Q: What does DFT-r2SCAN give for NaLiRuO3 (sodium lithium ruthenium oxide) (C2/m)?
A: The unsigned quadrupole coupling constant (QCC) of Ru is 96.3 MHz and the highest zero-field quadrupole resonance frequency of the Ru nuclei is 28.9 MHz.

Task: estimate the DFT-r2SCAN result for ZnPdF6 (zinc palladium fluoride) (R-3).
Answer: electron effective mass m* 3.50 m_0

Task: estimate the DFT-r2SCAN result for NpAl3 intermetallic (Pm-3m).
Answer: ρ_calc 6.80 g/cc
As measured, it has a density of 6.817 g/cm³ (X-ray density).

Q: What does r2SCAN+rVV10 give for SrLaCuSe3 (Cmcm)?
A: The rigidity modulus is 13.7 GPa, the Young's modulus E is 37.6 GPa, the Poisson's ratio ν is 0.37, the ρ_calc is 5.59 g/cc, the bulk modulus is 48.1 GPa and the A_U is 48.

Q: What does r2SCAN+rVV10 give for CsNpBr6 (cesium neptunium bromide) (C2/c)?
A: The total magnetic moment per atom is 0.25 μ_B/atom.

Q: What does DFT-r2SCAN give for Mn3CoIr12 intermetallic (P4/mmm)?
A: The d_NN(Co–Ir) is 2.67 Å, the smallest iridium–iridium separation d_min is 2.67 Å and the d_NN(Mn–Ir) is 2.69 Å.

Q: What does r2SCAN+rVV10 give for Rb5AgO2(CO3) (Pmm2)?
A: The electron effective mass m* is 1.20 m_0.

Task: estimate the r2SCAN+rVV10 result for the 121Sb Mössbauer spectrum of Sn5Sb4As (I4/mmm).
Answer: mean isomer shift δ with respect to InSb -1.30 mm/s

Task: estimate the DFT-r2SCAN result for h-ScRuSi.
Answer: ε′(633 nm) 7.1 and imaginary permittivity ε″ at 633 nm 25

Q: What does DFT-r2SCAN give for KRaGdWO6 (F-43m)?
A: The Gd local moment is 6.85 μ_B.

Q: What does DFT-r2SCAN give for RbKAgF6 (Cm)?
A: The maximum sphere-projected spin moment is 0.37 μ_B.

Task: estimate the DFT-r2SCAN result for In2Ga6Al (Cmmm).
Answer: unsigned quadrupole coupling constant (QCC) of Al 3.70 MHz and highest zero-field quadrupole resonance frequency of the Al nuclei 1.10 MHz

Q: What does DFT-r2SCAN give for CaPd4Ga8 (I4/mmm)?
A: The Drude plasma energy ħΩ_p is 4.70 eV, the RMS Fermi velocity is 6.73 ×10⁵ m/s, the resistivity–mean free path product (ρλ) is 15.9 ×10⁻¹⁶ Ω m², the minimum plasma frequency is 3.90 eV, the max. plasma freq. is 5.05 eV and the figure of merit ρλ along the optimal transport axis is 14.0 ×10⁻¹⁶ Ω m².

Q: What does DFT-HSE06 give for BaGePoO6 (P-6c2)?
A: The calculated direct band gap is 3.25 eV, the calculated SOC-corrected band gap is 3.02 eV and the calculated direct gap E_g,dir with spin-orbit coupling included is 3.28 eV.

Task: estimate the DFT-r2SCAN result for Hf2Ru3In (P4/mmm).
Answer: bulk modulus B_0 199 GPa

Q: What does r2SCAN+rVV10 give for C8H4O4Zn (P2_1/c)?
A: The rigidity modulus is 9.3 GPa, the Young's modulus E is 23.7 GPa, the Poisson's ratio ν is 0.28, the ρ_calc is 2.17 g/cc, the bulk modulus is 16.6 GPa and the A_U is 2.6.

Q: What does DFT-r2SCAN give for BaAgSeF (P4/nmm)?
A: The principal component of the electric field gradient at the selenium site is 5.56 ×10²¹ V/m², the EFG asymmetry (Se) is 0.00, the principal component of the electric field gradient at the fluorine site is 0.35 ×10²¹ V/m² and the EFG asymmetry (F) is 0.00.

Q: What does r2SCAN+U+rVV10 give for CsAgMoCl6 (cesium silver molybdenum chloride) (P312)?
A: The density of states effective mass for electrons is 1.1 m_0, the N_C (300 K) is 3e+19 per cm³, the energy offset of the next same-spin conduction band is 2.91 eV, the ΔE from CBM to opposite-spin CBM is 1.70 eV, the hole effective mass is 6.7 m_0 and the valence-band density-of-states effective mass is 5.0 m_0.

Q: What does DFT-r2SCAN give for CaMg3Ga intermetallic (P2_1/m)?
A: The elastic stiffness constant C44 is 41.9 GPa, the elastic stiffness constant C55 is 24.1 GPa, the elastic stiffness constant C66 is 31.8 GPa, the elastic stiffness constant C15 is 3.8 GPa, the elastic stiffness constant C25 is -2.0 GPa and the elastic stiffness constant C35 is -2.9 GPa.

Q: What does r2SCAN+U give for Ba2FeO4 (P21/c)?
A: The total magnetic moment per atom is 0.00 μ_B/atom.

Task: estimate the DFT-HSE06 result for Ca2Mo3O8 (calcium molybdenum oxide) (P-1).
Answer: calculated energy gap 1.67 eV

Task: estimate the DFT-r2SCAN result for TiPtAuAl (F-43m).
Answer: optical absorption per unit volume of a small spherical particle in water between 400 and 700 nm 14 μm²/μm³ and optical absorption per unit volume of a small spherical particle in water between 700 and 1350 nm 7.0 μm²/μm³

Task: estimate the DFT-r2SCAN result for Ni2RhZn6 (P-3m1).
Answer: d_NN(Rh–Zn) 2.49 Å and d_NN(Ni–Zn) 2.50 Å

Q: What does DFT-r2SCAN give for LaZn2AsN (Cmcm)?
A: The formation enthalpy is -0.71 eV per atom.

Q: What does DFT-r2SCAN give for NbGa2 intermetallic (I4_1/amd)?
A: The smallest gallium–gallium separation d_min is 2.60 Å and the d_NN(Nb–Ga) is 2.68 Å.

Task: estimate the DFT-r2SCAN result for defect-spinel Al2S3.
Answer: bulk modulus B_0 78 GPa

Q: What does DFT-r2SCAN give for ZnGa3ON3 (P1)?
A: The K/G is 1.99, the longitudinal acoustic velocity is 6.99 km/s, the transverse acoustic velocity is 3.83 km/s, the average sound velocity is 4.27 km/s, the Debye temperature is 563 K and the minimal lattice thermal conductivity (k_min) is 1.6 W/(m K).

Q: What does DFT-r2SCAN give for V4Ru5In (P4/mmm)?
A: The principal component of the electric field gradient at the indium site is -6.71 ×10²¹ V/m², the EFG asymmetry (In) is 0.00, the unsigned quadrupole coupling constant (QCC) of In is 125 MHz and the highest zero-field quadrupole resonance frequency of the In nuclei is 20.9 MHz.

Task: estimate the DFT-r2SCAN result for U2PS (R-3m).
Answer: S 3p-band center vs. E_F (occupied states) -5.05 eV

Task: estimate the DFT-r2SCAN result for Pd8In2Ga (Immm).
Answer: interband imaginary permittivity ε″ at 0.5 eV 82, interband imaginary permittivity ε″ at 0.75 eV 46, interband imaginary permittivity ε″ at 1 eV 31, interband imaginary permittivity ε″ at 1.25 eV 28, interband imaginary permittivity ε″ at 1.5 eV 25 and interband imaginary permittivity ε″ at 2 eV 16

Q: What does r2SCAN+rVV10 shifted to the HSE06 gap give for C11H10Cl4N2Pd (P-1)?
A: The refractive index in the long-wavelength limit is 1.88, the electronic dielectric constant is 3.52, the real part of the complex refractive index at 589 nm is 1.94, the long-wavelength Δn is 0.469, the Δn(589 nm) is 0.545 and the V-number is 17.

Task: estimate the DFT-r2SCAN result for LiSr3PtO6 (lithium strontium platinum oxide) (R-3c).
Answer: atomic volume 13.6 Å³/atom